According to HSE06 + spin-orbit coupling, free holes in MgZrN2 (Pnma) has a Seebeck coefficient at 300 K (doping 1e+18 per cm³) of 440 μV/K, a Seebeck coefficient at 300 K (doping 1e+19 per cm³) of 247 μV/K, a Seebeck coefficient at 300 K (doping 1e+20 per cm³) of 89 μV/K and a Seebeck coefficient at 300 K (doping 1e+21 per cm³) of 26 μV/K.
According to r2SCAN, Sr2Ag(BO3)2 (C2/m) (evaluated at temperature T = 600 K) has a lattice thermal conductivity within one 100 nm grain (a) of 0.77 W/(m K), a lattice thermal conductivity within one 100 nm grain (b) of 1.7 W/(m K) and a lattice thermal conductivity within one 100 nm grain (c) of 1.4 W/(m K).
According to r2SCAN, bismutocolumbite (BiNbO4) has a percent change of axes for 1 percent of volume (a) of 0.33, a percent change of axes for 1 percent of volume (b) of 0.34 and a percent change of axes for 1 percent of volume (c) of 0.33.
According to r²SCAN+U, NiTi4(PO4)6 (R-3) has a vibrational free energy (50 K) of 94 meV/atom, a vibrational free energy (100 K) of 93 meV/atom, a vibrational free energy (200 K) of 86 meV/atom, a vibrational free energy (298 K) of 73 meV/atom, a vibrational free energy (600 K) of 4 meV/atom and a vibrational free energy (1000 K) of -140 meV/atom.
According to r2SCAN, CaYO(BO3) (Pnma) has a volume of 13 Å³/atom.
At the r²SCAN+U level, cubic K2MnF6 shows an isochoric specific heat at 298 K of 0.761 J/(g K).
At the r2SCAN level, Ru3IrO8 (Immm) (evaluated at temperature T = 600 K) shows a frequency below which heat is carried (50%) of 95 cm-1 and a frequency below which heat is carried (90%) of 230 cm-1.
According to r2SCAN, YMgAlS4 (Imma) has an electronic permittivity of 5.25, an ionic permittivity of 6.58, a refractive index of 2.29, a birefringence of 0.025, a reflectance below the gap of 0.154 and an electronic polarisability of 21.0 Å³ per formula unit.
At the HSE06 + spin-orbit coupling level, conduction-band electrons in AgGeBO4 (I-4) shows a Seebeck coefficient at 300 K (doping 1e+18 per cm³) of -381 μV/K, a Seebeck coefficient at 300 K (doping 1e+19 per cm³) of -192 μV/K and a Seebeck coefficient at 300 K (doping 1e+20 per cm³) of -58 μV/K.
At the r²SCAN+rVV10 level, demicheleite-(Cl) (BiSCl) (Pnma) shows a mean phonon frequency (Bi) of 78 cm-1, a mean phonon frequency (S) of 247 cm-1 and a mean phonon frequency (Cl) of 134 cm-1.
At the r2SCAN level, NH4BAsO4F (Cc) shows a powder d of 1.18 pm/V, a largest d with pump and harmonic polarised alike of 1.88 pm/V and a Miller ratio of 0.334 pm/V.
At the r²SCAN+U level, UB4O8 (C2/c) (remark: without LO-TO splitting) shows a highest zone-center phonon of 1188 cm-1.
At the r2SCAN level, CdAlIO6 (P-31c) (evaluated at temperature T = 300 K) shows a median free path (heat carriers) of 35 nm, a median speed (heat carriers) of 3.0 km/s and a median lifetime (heat carriers) of 11 ps.
At the r2SCAN level, Ag4MnSe4 (I-42m) (remark: has imaginary modes; without LO-TO splitting) shows a highest zone-center phonon of 286 cm-1.
At the r2SCAN level, InTaF6 (Fm-3m) (remark: has imaginary modes) shows a highest polar longitudinal frequency of 631 cm-1.
At the r2SCAN level, 1T-Nb2CS2 shows a plasma energy of 3.8 eV, a root mean square Fermi speed of 0.57 ×10⁶ m/s, a states of both spins at Fermi level of 0.29 per eV per atom, an electron phonon coupling lambda of 0.88, a transport electron phonon coupling of 1.24 and a phonon energy below which half of the transport coupling lies of 15 meV.